Computed values

At the DFT-HSE06 level, substitutional Ni on the Zn site (NiZn) (site 3 of 3) in tetragonal Zn$_{4}$PdCa$_{2}$Si$_{3}$ (P-4m2, tetragonal) (1 out of 12) shows a D(E) averaged from about 0.4 eV below to about 0.4 eV above E$_{F}$ of 0.284 states/eV per atom.
According to DFT (LDA), substitutional Sb on the Si site (SbSi) in trigonal Zr$_{5}$Si$_{3}$ (P-31m, trigonal) (1 out of 18) (remark: doubtful: it includes the strain energy of another functional's geometry) has a substitution energy of 0.4 eV.
According to DFT-r2SCAN, a neutral Bi vacancy in Sr2HgPBi (P21/m) (30-atom cell) has a largest displacement magnitude among host-lattice atoms of 0.766 angstrom.
According to SevenNet-0+D3(BJ) (machine-learned potential), the (001) surface of Ti2GeO6 (P42/mnm) (4.4 Å film) has a surface energy γ of 2.3 J/m^2.
According to PBEsol+DMFT, monoclinic Cr$_{2}$Y$_{2}$C$_{3}$ (C2/m, monoclinic) has a max. long-lived d moment (PM state) of 0.268 Bohr magnetons and a maximum instantaneous local moment of a d shell of 1.892 Bohr magnetons.
According to r2SCAN+D3(BJ)-ATM, the (11-20) surface of BaGaAl (P-6m2) (17.7 Å film) has an E$_{vac}$ − E$_{F}$ of 3.2 eV.
According to PBEsol+D3, trigonal Cs$_{2}$SiH$_{6}$ (P-3m1, trigonal) (remark: doubtful: it includes the strain energy of another functional's geometry) has an E$_{form}$ of -0.4 eV atom⁻¹.
According to DFT-PBEsol, hexagonal Sn$_{3}$Ni$_{2}$RhLa$_{3}$ (P-62m, hexagonal) has an average volume per atom of 22 Å³ per atom.
According to r2SCAN+SOC, substitutional Ga on the Pt site (GaPt) in orthorhombic Al$_{3}$PtY$_{4}$ (Pmm2, orthorhombic) (1 out of 4) has a substitution energy of 1.3 eV.
At the DFT-PBEsol level, tetragonal ZnZrSc$_{4}$ (P4/mmm, tetragonal) shows a D(E) averaged from about 0.4 eV below to about 0.4 eV above E$_{F}$ of 1.308 states/eV per atom.
According to DFT-HSE06, rhombohedral Bi$_{6}$Ca$_{8}$Sr (R-3, rhombohedral) has a calculated bandgap of 0.9 eV.
At the DFT-PBEsol level, tetragonal Ni$_{2}$Pt$_{3}$Co$_{2}$Fe(110) (P4mm, tetragonal) (5.7 Å thick film) shows an E$_{vac}$ − E$_{F}$ of 5.3 eV.
According to DFT-HSE06, monoclinic LiP(010) (P2$_{1}$/c, monoclinic) (4.9 Å thick film) (remark: doubtful: it includes the strain energy of another functional's geometry) has a surface energy γ of 0.6 J/m^2.
At the DFT (LDA) level, monoclinic Ni$_{2}$Cu$_{4}$Sc$_{2}$Ge (C2/m, monoclinic) shows a D(E) averaged from about 0.4 eV below to about 0.4 eV above E$_{F}$ of 0.521 states/eV per atom.
According to PET-MAD-S 1.6 (machine-learned potential), tetragonal InPd$_{2}$Th$_{2}$ (P4/mbm, tetragonal) has a Hill shear modulus of 31.63 GPa, a VRH-averaged elastic modulus E of 86.27 GPa, an elastic constant C$_{11}$ of 139.2 GPa, an elastic constant C$_{12}$ of 84.02 GPa, an elastic constant C$_{13}$ of 92.80 GPa and an elastic constant C$_{33}$ of 133.1 GPa.
At the DFT-HSE06 level, neutral antisite Si on the C sublattice (SiC) in hexagonal Nb$_{4}$C$_{2}$SiSn (P-6m2, hexagonal) (32-atom simulation cell) shows a D(E) averaged from about 0.4 eV below to about 0.4 eV above E$_{F}$ of 0.366 states/eV per atom.
At the PBEsol+DMFT level, substitutional Rh on the Zn site (RhZn) in ZnSe (1 out of 16) shows a max. long-lived d moment (PM state) of 2.293 Bohr magnetons and a maximum instantaneous local moment of a d shell of 2.409 Bohr magnetons.
At the optB88-vdW level, a neutral Mg vacancy (site 2 of 2) in Mg2ScSbO6 (R3) (40-atom cell) shows a total spin moment m$_{s}$ of the cell of 2 Bohr magnetons and a maximum atom-resolved spin moment of 0.238 Bohr magnetons.
At the DFT-HSE06 level, a neutral C-on-S antisite in Hf8C3N3S2 (P-3m1) (48-atom cell) shows a D(E) averaged from about 0.4 eV below to about 0.4 eV above E$_{F}$ of 0.214 states/eV per atom.
According to DFT-r2SCAN, ZrNiGa (P-62m) has a length of lattice vector a of 6.854 angstrom, a lattice constant c of 3.439 angstrom, a mass density of 7.820 g/cm3, an average nearest-neighbor distance of 2.572 angstrom and a shortest nearest-neighbor distance of 2.469 angstrom.
According to DFT-PBEsol, substitutional Sr on the Ca site (SrCa) in tetragonal NiCaAsN (P4/nmm, tetragonal) (1 out of 8) has a D(E) averaged from about 0.4 eV below to about 0.4 eV above E$_{F}$ of 0.378 states/eV per atom.
According to DFT-HSE06, monoclinic Hf$_{3}$Sc$_{2}$YC$_{6}$ (C2/m, monoclinic) has a calculated bandgap of 0.0 eV.
According to HSE12, monoclinic MnV$_{2}$Br$_{6}$ (C2/m, monoclinic) (remark: not the ground state) has a calculated bandgap of 4.2 eV.
According to PBEsol+DMFT, Mn2Co3Ge (P-3m1) has a max. long-lived d moment (PM state) of 3.361 Bohr magnetons and a maximum instantaneous local moment of a d shell of 3.556 Bohr magnetons.